DFT results

compound, system, method, remark, surface formation energy (mean of both faces) [J/m^2], "energy relative to the bulk α (corundum, R-3c) phase [meV per cation]", "energy of the crystal that it was cut from relative to the bulk α (corundum, R-3c) phase [meV per cation]", absolute vacuum-level difference between the two surfaces [eV]
a free-standing (100) film of 3 cation layers cut from θ (C2/m) Al2O3, "indexed on a 11.8 × 2.9 × 5.6 Å cell, bare", r²SCAN on r²SCAN+rVV10 geometries, not checked against measurements, 1.15, 442.6, 54.6, 2.66